amorphous SiO2 surface with 4.1 OH nm⁻², etch step (*O)3Si(OH) + HCl(g) → (*O)3SiCl + H2O(g) (HCl replacing OH), initial d(Si–O) = 1.59, 1.61, 1.64, 1.65 Å at one Si site, 1.45 nm² supercell / transition-state theory on r2SCAN+rVV10 (remark: this method missed its lab check on barriers; a lower path may exist; one patch of a glass that a learned potential made; one site of one small amorphous model; the surface is metastable, as it has a lower form) / log10 of the gas-surface reaction rate per open site in s⁻¹ at 1 Torr and 25 °C, gas phase as the initial state -13.9 / log10 of the gas-surface reaction rate per open site in s⁻¹ at 1 Torr and 250 °C, gas phase as the initial state -6.9 / log10 of the gas-surface reaction rate per open site in s⁻¹ at 1 Torr and 600 °C, gas phase as the initial state -3.0 / log10 of the rate coefficient in s⁻¹ for crossing the activation barrier from the adsorbed state, 25 °C -12.1 / log10 of the rate coefficient in s⁻¹ for crossing the activation barrier from the adsorbed state, 250 °C -1.5 / log10 of the rate coefficient in s⁻¹ for crossing the activation barrier from the adsorbed state, 600 °C 4.1
Si(111) with one H on each top Si atom, etch step (*Si)3SiH + Cl2(g) → (*Si)3SiCl + HCl(g) (Cl2 replacing H), 1.15 nm² slab cell / transition-state theory on HSE06-D3(BJ)//r2SCAN+rVV10 (remark: r2SCAN+rVV10 missed its lab check on barriers; a lower path may exist) / log10 of the gas-surface reaction rate per open site in s⁻¹ at 1 Torr and 25 °C, gas phase as the initial state -1.5 / log10 of the gas-surface reaction rate per open site in s⁻¹ at 1 Torr and 250 °C, gas phase as the initial state 0.5 / log10 of the gas-surface reaction rate per open site in s⁻¹ at 1 Torr and 600 °C, gas phase as the initial state 1.7 / log10 of the rate coefficient in s⁻¹ for crossing the activation barrier from the adsorbed state, 25 °C 4.6 / log10 of the rate coefficient in s⁻¹ for crossing the activation barrier from the adsorbed state, 250 °C 8.1 / log10 of the rate coefficient in s⁻¹ for crossing the activation barrier from the adsorbed state, 600 °C 10.0